{"formula": "MnHgS2", "sg": "Pmc21", "xc": "r²SCAN+rVV10", "remark": "not the ground state", "largest spin moment on one atom [μB]": 4.374}
{"formula": "Heusler TiRu2Sn", "sg": "Fm-3m", "xc": "SevenNet-l3i5 (machine-learned potential)", "formation energy [eV/atom]": -0.59}
{"formula": "HfAuCuIn", "sg": "F-43m", "xc": "PET-OMat-S (machine-learned potential)", "bulk modulus [GPa]": 123}
{"formula": "ZrSnSe4", "sg": "P-1", "xc": "revTPSS", "calculated band gap [eV]": 0.00}
{"formula": "CaLaZn4", "sg": "Imm2", "xc": "r²SCAN", "density of states within about 0.2 eV of the Fermi level [states/eV per atom]": 0.675}
{"formula": "Hf2TaRu", "sg": "P4/mmm", "xc": "r²SCAN", "formation energy [eV/atom]": -0.35}
{"formula": "Cu2NiSiSe2Te2", "sg": "C2", "xc": "r²SCAN", "density of states within about 0.2 eV of the Fermi level [states/eV per atom]": 0.720}
{"formula": "RbTaF3", "sg": "Pm-3m", "xc": "HSE06", "remark": "doubtful: the cells may be in different spin or electronic states, so their differences needn't come from the stated change", "highest zone-centre vibration of the computed cell [cm⁻¹]": 432.4}